Calculated properties

At the Boltzmann equation in r²SCAN level, MgHgTe2 (R3m) shows a coherence fraction κC/(κP + κC) at 300 K from r2SCAN BTE calculations of 3.95 %, a κL anisotropy (max/min) at 300 K from the r²SCAN phonon BTE of 1.56, a lattice thermal conductivity along the least conductive direction at 300 K (BTE, r2SCAN) of 1.31 W m-1 K-1, an average phonon linewidth-to-frequency ratio at 300 K from the Boltzmann transport equation with r2SCAN of 5.36 % and a κl,avg (300 K, phonon BTE, r2SCAN) of 1.80 W m-1 K-1.
At the Boltzmann equation in r²SCAN level, SrAl4O7 (C2/c) shows a coherence fraction κC/(κP + κC) at 300 K from r2SCAN BTE calculations of 6.68 %, a κL anisotropy (max/min) at 300 K from the r²SCAN phonon BTE of 1.57, a lattice thermal conductivity along the least conductive direction at 300 K (BTE, r2SCAN) of 6.99 W m-1 K-1, a mean fractional phonon linewidth ⟨Γ/ω⟩ at T = 300 K from r²SCAN of 1.1 % and a r²SCAN-calculated mean κph at 300 K of 8.36 W m-1 K-1.